First-principles data

SrCaFe4Ge4 (Cmmm, #65); hybrid DFT (HSE06); density of states within about 0.2 eV of the Fermi level 0.311 states/eV per atom; spin polarisation near the Fermi level -1.45 %; largest spin moment on one atom 3.163 μB